formula & space group & system & method & remark & result \\
\hline
Sr$_{2}$Zn$_{4}$TlIn & R$\bar{3}$m & same cell size and shape as Sr$_{2}$Hg$_{4}$TlIn & DFT-PBEsol & - & nearest-neighbor distance averaged over all atoms 3.206 Å; mean first-shell distance at the Zn site 3.368 Å \\
ordered GaP$_{0.8}$Sb$_{0.1}$As$_{0.1}$ & Pm & - & DFT-PBE & - & formation enthalpy -0.36 eV atom⁻¹ \\
MgCu3O4 & P-43m & at 4 GPa & CHGNet 0.3.0 (machine-learned potential) & - & atomic volume 11.4 A^3/atom \\
Cs3V3C2O12 & P-62m & - & PBE+U & - & largest on-site spin moment 0.940 μ_B \\
ordered Ge$_{1.5}$Si$_{0.5}$C & P3m1 & - & TPSS & doubtful: it includes the strain energy of another functional's geometry & formation enthalpy 0.34 eV atom⁻¹ \\
Al$_{3}$B$_{3}$N$_{4}$Sb$_{2}$ & Amm2 & - & PBE+D3(BJ) & - & mass density 4.227 g/cm³; nearest-neighbor distance averaged over all atoms 1.680 Å; unit-cell edge length a 5.715 Å; cell length b 3.038 Å; lattice parameter c 18.69 Å; ⟨d$_{NN}$⟩ (Sb site, 2-fold coordination) 2.280 Å \\
YScGaN3 & P3m1 & - & revPBE & - & electron effective mass m* 0.36 mₑ \\
MoCrAlC & P63mc & - & MACE-MPA-0 (machine-learned potential) & - & formation enthalpy -0.22 eV atom⁻¹ \\
MgCd$_{2}$Se$_{2}$Te & P3m1 & - & DFT-PBEsol & - & formation enthalpy -0.65 eV atom⁻¹ \\
PbGe & F$\bar{4}$3m & same cell size and shape as SnGe & PET-OMAD-S (machine-learned potential) & - & K$_{0}$ 66 GPa \\
TiTaAlC & P$\bar{3}$m1 & +3% (0001) biaxial strain, out-of-plane dimension fixed & DFT-PBEsol & - & electronic density of states near the Fermi level (within about 0.2 eV) 0.310 states/eV per atom; strain-induced change in total energy 30.61 meV per atom; average in-plane stress (tensile positive) 11.53 GPa \\
Al2YN3 & Immm & - & hybrid DFT (HSE06) & - & calculated lowest direct bandgap 3.081 eV \\
GeSb$_{2}$S$_{2}$Te$_{2}$ & - & free-standing 2D crystal & HSE06@PBE & doubtful & VBM depth below vacuum 6.59 eV \\
PbSnSSe & Pmm2 & - & DFT (r2SCAN) & - & atomic volume 27.8 A^3/atom \\
Ba$_{2}$SrTi$_{3}$O$_{9}$ & Cm & biaxially strained by +1.5% in the (001) plane & SevenNet-l3i5 (machine-learned potential) & - & atomic volume 13.4 A^3/atom \\
Ta$_{3}$SiGe$_{4}$ & P$\bar{4}$3m & - & DFT (r2SCAN) & doubtful: it includes the strain energy of another functional's geometry & formation enthalpy 0.84 eV atom⁻¹ \\